We ran r2SCAN on monoclinic MgBiSe2Br in C2/m and found that its calculated Eg is 2.16 eV. When monoclinic KMgAuSe2 in P2/c is calculated with HSE06, the cell volume per atom is 28.4 Å^3/atom. We ran r2SCAN on half-Heusler HfPtGe (+2.4% uniaxial strain along [001]) and found that its mass density is 12.74 g/cc, its average nearest-neighbor distance is 2.664 angstrom, its shortest Pt–neighbor distance in the first coordination shell is 2.664 angstrom, its longest center-to-vertex distance in the Pt coordination polyhedron is 2.664 angstrom and its mean ε_trans is -0.863 %. When RbNbS2 in P-6m2 is calculated with r2SCAN, the calculated Eg is 0.88 eV. We ran PBEsol on orthorhombic Si3C in Pmn21 (-0.5% biaxial strain in the (100) plane) and found that its cell volume per atom is 14.5 Å^3/atom. When orthorhombic Mg2Cd3S4Se in Imm2 is calculated with r2SCAN (remark: without LO-TO splitting), the top zone-centre optical mode is 372 cm-1. When trigonal Zr3Nb2MoN6 in P3m1 is calculated with BLYP (remark: doubtful: it includes the strain energy of another functional's geometry), the formation energy is -1.35 eV/atom. When orthorhombic Mo2PtNi in Pmmm is calculated with PBEsol, the polycrystalline transverse sound velocity is 2.958 km s⁻¹ and the Debye temperature ΘD from the average sound velocity is 410.1 K.